DFT results

## beta-gallia, (Mg_Ga + Al_Ga) complex, charge +1, spin 1, on the Ga site with 6 O at a mean 2.00 Å and the Ga site with 6 O at a mean 2.00 Å, about C1 symmetry, nucleus: Ga with 6 O at 1.93 to 2.11 Å, 2.11 Å from the atom with the most spin
PBEsol on HSE06 geometries results
remark: the isotropic part lacks core polarization
isotropic hyperfine parameter a(⁶⁹Ga): -21.3 MHz
axial hyperfine coupling constant b of ⁶⁹Ga (with A∥ = a + 2b): 0.20 MHz

## wurtzite gallium(III) nitride, (Fe_Ga + Cd_Ga) complex, charge -1, spin 5/2, about Cs symmetry, nucleus: Ga with 4 N at 1.94 to 1.95 Å, 3.19 Å from the atom with the most spin, mean of 2 alike
DD-PBE0 on HSE06 geometries results
remark: the isotropic part lacks core polarization
isotropic hyperfine parameter a(⁶⁹Ga): 6.39 MHz
axial hyperfine coupling constant b of ⁶⁹Ga (with A∥ = a + 2b): 0.94 MHz